Computed values

the aqueous cleavage of the Si-O bond of Si(OH)F2-OSiH3 (a cluster model of SiO2) by H3PO4 with H3O⁺, 3 further explicit waters, etchant at 1 mol/L, its parts already together, associative path; ωB97M-V/SMD//B3LYP-D4 (remark: this method missed its lab check); Gibbs energy of the product complex relative to the separated reactants (25 °C) 47.6 kJ/mol